* La8Sn5Bi intermetallic in I-4, (310) face: r2SCAN+rVV10 surface energy 1.04 J/m²
* zinc scandium nitride (ZnSc4N3) in P6_3/mmc, (10-10) face: r2SCAN surface energy 1.31 J/m²
* Pb2TeO5 (10-1) in C2/c: r2SCAN+rVV10 surface energy 0.67 J/m²
* Mg7Zn16SnS24 in Pm, (12-1) surface: r2SCAN surface energy 0.48 J/m²
* Ba5Ga6O14 in Cmc21, (101) surface: r2SCAN surface energy 0.84 J/m²
* Y4N3 in R-3m, (01-18) surface: r2SCAN surface energy 1.10 J/m²
* PrIn2Sn intermetallic in P4/mmm, (221) face: r2SCAN surface energy 0.72 J/m²
* Ti5CoSb2 in I4/mcm, (210) surface: r2SCAN surface energy 1.46 J/m²
* scandium gallium molybdenum oxide (Sc17GaMo3O36) in P1, (100) face: r2SCAN surface energy 0.84 J/m²
* Mg2Rh5SiB2 (210) in P4/mbm: r2SCAN surface energy 2.21 J/m²
* zirconium tantalum boride (ZrTa3B4) in Pmm2, (001) face: r2SCAN surface energy 2.80 J/m²
* Hf2CuAl3 in R-3m, (10-11) surface: r2SCAN surface energy 1.87 J/m²
* Mn2FePb3 intermetallic in Cmmm, (110) face: r2SCAN surface energy 0.73 J/m²
* hafnium zirconium germanide (Hf3Zr2Ge3) in Cmcm, (011) face: r2SCAN surface energy 1.87 J/m²
* barium iridium oxide (Ba2Ir3O8) in C2/m, (110) face: r2SCAN+rVV10 surface energy 0.95 J/m²
* CeRhIn5 in P4/mmm, (001) surface: r2SCAN surface energy 0.86 J/m²
* ZrCoCu intermetallic in Imma, (013) face: r2SCAN surface energy 2.02 J/m²
* barium metavanadate (011) in C222: r2SCAN (remark: may be polar) surface energy 0.58 J/m²
* Pd4AuCd3 intermetallic in Pmmm, (010) face: r2SCAN surface energy 1.21 J/m²
* cesium hafnium oxide (Cs2HfO3) in Cmc2_1, (100) face: r2SCAN surface energy 0.19 J/m²
* scandium hafnium sulfide (Sc2HfS4) in Cmmm, (201) face: r2SCAN+rVV10 surface energy 0.74 J/m²
* La6MgCo2 in Immm, (011) surface, no spin: r2SCAN surface energy 0.76 J/m²
* Cs2V5O13 in I4mm, (112) surface: r2SCAN+U surface energy 0.42 J/m²
* lanthanum titanium nitride (LaTiN2) in Pmmn, (001) face: r2SCAN surface energy 1.20 J/m²
* barium gallium selenide (BaGa2Se4) in Cccm, (010) face: r2SCAN+rVV10 surface energy 0.52 J/m²
* Mg4CuIn3 in P4/mmm, (104) surface: r2SCAN surface energy 0.60 J/m²
* MgAl2Se2S2 (0001) in R-3m: r2SCAN+rVV10 surface energy 0.12 J/m²
* Zr24P8H in P2, (11-1) surface: r2SCAN+rVV10 surface energy 2.08 J/m²
* barium yttrium tungsten oxide (Ba7YW8O32) in C2, (010) face: r2SCAN surface energy 0.42 J/m²
* Ti2CrRh intermetallic in P4/mmm, (111) face: r2SCAN surface energy 2.45 J/m²
* Sc4GeTe4 (001) in C2/m: r2SCAN+rVV10 surface energy 0.43 J/m²
* SrBe8Cd7Si16As32 (100) in I-4: r2SCAN surface energy 1.39 J/m²